DFT results

Crystal & System & Functional & Remark & Secant permittivity along b between ±1 MV/cm & Induced dipole moment per unit volume along b at 1 MV/cm (dielectrically stiffer sense) [μC/cm²] & Dielectric energy density at 1 MV/cm applied in the less easily polarised sense of the b axis [J/cm³] & Electric-field-induced polarisation under 1 MV/cm in the more polarisable sense of the b axis [μC/cm²] & Charged energy density for a b-axis field of 1 MV/cm with the dielectrically softer polarity [J/cm³] \\
\hline
rutile TiO2 with 1 Ti replaced by Er and 1 O by F in a supercell of 8 formula units & lowest arrangement found, stress-free, space group Cm, the ideal rutile cell's axes a ≤ b, single domain at 0 K and fixed strain & PBEsol & the same calculation in r2SCAN+rVV10 missed its lab check; undoped rutile TiO2 comes out much too soft & 74.5 & 6.40 & 3.15 & 6.61 & 3.29 \\